First-principles data

1. HfFe5S6 (space group P-31m): PET-OMat-S (machine-learned potential) (remark: not the ground state; doubtful: the cell and its end members may not have kept one structure) mixing energy relative to HfS and FeS in the P63/mmc structure -9.286 meV/atom